* Mo(111) slab with a single Zr-for-Mo substitution at 5.2 Å depth: BEEF-vdW on rescaled rev-vdW-DF2 geometries (remark: the same calculation in rev-vdW-DF2 missed its lab check on pure metals) Zr_Mo defect formation energy with chemical potentials from solid Zr and solid Mo 0.08 eV
* amorphous Ga-Zn oxide (Ga:Zn = 1:2), Zn atom (bonded to 4 O; to 5 O without the defect; 2.64 Å from the defect) at interstitial H (charge -1; as a hydroxyl; nearest metals Zn at 2.5 Å, Ga at 2.5 Å, Zn at 2.6 Å, Zn at 2.7 Å and Zn at 3.0 Å): HSE06 on r2SCAN geometries (remark: such values missed their lab check; a learned potential made the glass; metals trap two of the electrons, and in HSE06 such forms are almost never as stable as charge +1; includes a lasting rearrangement of the glass) ⁶⁷Zn quadrupole coupling constant (C_Q) 38.7 MHz
* galena (lead sulfide), point defect Mo_Pb: DFT-HSE06 (remark: this charge state isn't settled) nearest-neighbor Mo-S distance (charge state +1) 2.54 Å, molybdenum displacement from the lattice site in the +1 charge state 0.03 Å
* Mg3CdTe4 in P-43m, Gd on Cd's site, an ordered alloy: DD-RSH-CAM (remark: a lower state may be missing; a charge may not be stable; this method missed its lab check on levels) PL band width W(300 K) for hole capture by the 0 state 0.48 eV
* diamond (carbon), Sn_C-H_i complex, in its lowest form at each charge: DD-r2SCAN (remark: the pair may not be bound) relaxation volume in charge state -1 with the Fermi level at the valence band maximum 21.8 Å3, relaxation volume for q = -1, E_F at the CBM 20.9 Å3, (dE_f/dε_∥)_min over orientations, (001) biaxial strain, tension positive, q = -1, E_F = E_VBM -1248 meV/%, max. slope of formation energy vs. (001) biaxial tensile strain across orientational variants of the defect, q = -1, E_F = VBM -927 meV/%, strain derivative of the defect formation energy for uniaxial stress along [110] (tensile strain positive), charge state -1, E_F at the VBM, minimum over defect orientations -758 meV/%, max ∂E_form/∂ε for [110] uniaxial stress, tension positive, maximum taken over orientations, charge state q = -1, ε_F = VBM -445 meV/%
* m-zirconia, Ca_Zr-V_O complex, charge -1, spin 1/2, on the O site with 3 Zr at a mean 2.09 Å, about C1 symmetry, nucleus: O with 4 Zr at 2.10 to 2.27 Å, 4.97 Å from the atom with the most spin: PBEsol on HSE06 geometries a_iso(¹⁷O) -6.36 MHz, A_dip(¹⁷O) (A∥ = A_iso + 2A_dip) -1.35 MHz, quadrupolar coupling constant χ of oxygen-17 -0.74 MHz, N↑ − N↓ in the atom's Voronoi cell 0.011 electrons
* HfO2(001) (monoclinic, clean surface), F atom (bonded to N, and to Hf of the surface) of intact adsorbed NF3, coverage 0.95 per nm²: PBEsol ΔSCF on r2SCAN+rVV10 geometries (remark: not checked against measurements; the surface is metastable, as it has a lower form; at best metastable, as a reacted form is lower; less sure, as electrons probably drifted into a level that the hole pulls down) F 1s BE shift (reference: F attached to N in NF3 vapor) -1.93 eV
* Mn_6 cluster on a 1T-PtSe2 monolayer, unreacted with the surface: r2SCAN+rVV10 (remark: this method missed its lab check; rests on an intact structure that is metastable against reacting with the surface; its magnetic state differs between methods; the flat form isn't level) heaped or upright minus flat-lying energy difference -0.58 eV
* molybdenite (molybdenum disulfide) in No. 194, C_S-V_S complex, 2H polytype, at the measured lattice, charge -1, Cs but nearly C3v symmetry, local vibrational mode: the highest of 3: RPBE harmonic vibrational frequency 715 cm^-1
* β-gallium oxide, Ge_Ga-Zn_Ga complex, charge 0, on the Ga site with 4 O at 1.84 to 1.87 Å: DFT-r2SCAN Bader atomic charge at a single O site (distance to defect centre: 3.3 Å) -1.29 e, Bader atomic charge at a single Ga site (distance to defect centre: 3.6 Å) 1.99 e, Bader atomic charge at a single O site (distance to defect centre: 3.7 Å) -1.30 e, Bader atomic charge at a single Ga site (distance to defect centre: 4.2 Å) 1.99 e, Bader atomic charge at a single O site (distance to defect centre: 4.2 Å) -1.30 e, Bader atomic charge at a single Ga site (distance to defect centre: 4.5 Å) 1.91 e
* diamond cubic silicon, Zn_Si-Cr_i complex, charge -1, spin 5/2, about C3v symmetry, nucleus: Si with 4 Si at 2.36 Å, 4.59 Å from the atom with the most spin, mean of 3 alike: DFT-HSE06 (remark: the isotropic part lacks core polarization) ²⁹Si isotropic hyperfine coupling constant -3.57 MHz, anisotropic ²⁹Si hyperfine constant b (A∥ = a + 2b) -0.19 MHz
* InP (F-43m) at 6.25% Sc occupancy of the In site (1.2×10²¹ Sc atoms per cm³), periodic array of neutral dopants, at the undoped r2SCAN+rVV10 lattice, no spin-orbit coupling: HSE06 on r2SCAN geometries (remark: not checked against measurements) zone-folding-corrected conduction-band group velocity relative to the undoped band's, at the Fermi level that one electron per dopant would give 0.83, Bloch spectral weight of the unfolded CB where E_F would lie if each dopant donated one electron 59 %, scandium admixture in the conduction band at the level reached if each dopant gave one electron 15 %, pre-doping CB weight on the replaced atom at E_F for 1 e⁻ per dopant 3.5 %
* amorphous In-Zn oxide (In:Zn = 2:1), O atom (bonded to 2 In and 1 Zn; 2.86 Å from the defect) at two interstitial H from a split H2 (charge 0; as one H on metal and a hydroxyl; the metals nearest to either H are Zn at 1.6 Å, Zn at 1.7 Å, In at 2.6 Å, Zn at 2.6 Å and In at 2.6 Å): DFT-r2SCAN (remark: such values missed their lab check; a learned potential made the glass) ¹⁷O QCC (C_Q) 5.18 MHz, quadrupolar asymmetry 0.49
* Se on Si's site with added H near the interface of SiO2 on Si(001), 3.7 Å into the Si from interface 1: DFT-HSE06 (remark: one site in one model; shallow levels aren't counted) Fermi-level-independent charge state within the band gap of Si 1 e
* zinc and tungsten co-doped zinc blende GaN, 12.5 at.% Zn and 4.17 at.% W on the cation sublattice, stress-free, one quasi-random Ga40Zn6W2N48 cell: DFT-r2SCAN (remark: the same calculation in HSE06 missed its lab check) calculated band-gap energy (counting any defect levels) 1.08 eV
* NbB2 (niobium diboride) in No. 191, diffusion of interstitial H: DFT-r2SCAN (remark: not checked against measurements; the real crystal is probably full of vacancies, unlike this ideal one) migration barrier for 3D diffusion without ZPE correction 1.18 eV, migration energy for three-dimensional diffusion including zero-point energy 1.17 eV
* zinc-blende gallium phosphide in No. 216, point defect Os_Ga, net spin 2 μB at charge -1 and 3 μB at charge -2: DD-r2SCAN (remark: the spin is unsure; such values missed their lab check) photon energy of vertical emission on electron capture at charge -1, if radiative 0.23 eV, vertical absorption energy for exciting an electron from the defect at charge -2 to the conduction band 0.54 eV, vertical luminescence energy for valence-band hole capture, initial defect charge -2 1.82 eV, optical ionization energy (vertical) for hole detrapping from charge -1 2.13 eV
* a-InZnO (In:Zn = 5:1), O atom (bonded to 4 In; 3.72 Å from the defect) at an O vacancy (charge 0; the missing O was bonded to 3 In and 1 Zn; nearest metals In at 2.0 Å, In at 2.2 Å, In at 2.5 Å, Zn at 3.3 Å and In at 3.5 Å): DFT-r2SCAN (remark: such values missed their lab check; a learned potential made the glass; it may ionize in a larger cell) ¹⁷O QCC (C_Q) -2.30 MHz, quadrupolar asymmetry 0.60
* h-BN in P63/mmc, vacancy of B, at the measured lattice, charge 0, spin 1/2, about C2v symmetry, nucleus: N with 3 B at 1.44 to 1.45 Å, 2.38 Å from the atom with the most spin, mean of 4 alike: r2SCAN on HSE06 geometries (remark: may be spin-contaminated; in a test radical the isotropic part was over 25% off the all-electron value) a_iso(¹⁴N) 13.8 MHz, dipolar hyperfine coupling T of ¹⁴N (A∥ = A_iso + 2T) 2.94 MHz
* a-GaZnO (Ga:Zn = 1:1), O atom (of a hydroxyl; neighbours Ga at 1.86 Å (which has 4 O), Zn at 1.97 Å (4 O); H at 0.986 Å; 0.99 Å from the defect) at interstitial H (charge +1; as a hydroxyl; nearest metals Ga at 2.4 Å, Zn at 2.4 Å, Ga at 2.7 Å, Ga at 2.7 Å and Zn at 2.9 Å), 1 eV broadening, energy scale calibrated to ZnO's measured peak: r2SCAN with half a core hole (remark: not checked against measurements; a learned potential made the glass; includes a lasting rearrangement of the glass) O K-edge peak absorption cross section (single peak) 1.61 Mb
* a-InGaO (In:Ga = 1:2), In atom (bonded to 5 O at 2.07 to 2.40 Å), defect-free, quenched sample 7: r2SCAN with semicore states (remark: such values missed their lab check, which had only other elements; a learned potential made the glass) quadrupole coupling constant C_Q of ¹¹⁵In -341 MHz
* hydrogen-terminated germanium (111) with one Ge-H bond per top-layer atom, etch step (*Ge)GeHF2 + HF(g) → *GeH + GeHF3(g) (HF breaking the last Ge-Ge back bond), 1.25 nm² cell: r2SCAN+rVV10 (remark: this method missed its lab check on barriers) E_act (adsorbed reactants → TS) 1.77 eV, relative TS energy (separated reactants = 0) 1.39 eV, E_a,rev (from adsorbed products) 1.54 eV
* SiO2 on (001)-oriented Si0.75Ge0.25 strained to match the silicon lattice, Ge atom (bonded to 3 Si at 2.40 to 2.55 Å; 2.0 Å from the defect's centre; 7.3 Å into the Si0.75Ge0.25 from the interface) at a Ge vacancy (charge 0; 6.3 Å into the Si0.75Ge0.25 from the interface) in a stack: HSE06 ΔSCF (remark: atoms' shifts narrowly missed their lab check; one small model of the interface; the alloy is an ordered stand-in; not converged with the cell's size) Ge 2p core-level shift (CLS) from the mean binding energy inside the Si0.75Ge0.25 in the absence of the defect -0.19 eV
* amorphous In-Ga-Zn-O (In:Ga:Zn = 5:1:6), O atom (bonded to 2 In and 2 Zn; 2.91 Å from the defect) at an O vacancy holding one H (charge -1; as H on metal; the missing O was bonded to 1 In, 1 Ga and 2 Zn; nearest metals Ga at 1.5 Å, Zn at 1.9 Å, In at 2.0 Å, Zn at 2.7 Å and Zn at 2.8 Å): DFT-r2SCAN (remark: not checked against measurements; a learned potential made the glass; it may ionize in a larger cell; metals trap two of the electrons, and in HSE06 such forms are almost never as stable as charge +1; without the cell's charged background, about 0.2 eV higher per unit of positive charge; with the core hole its sign may differ) initial-state chemical shift of the O 1s binding energy from its mean in the defect-free film 0.10 eV, initial-state O 1s core-level shift (CLS) from the same atom's binding energy in the pristine structure 0.14 eV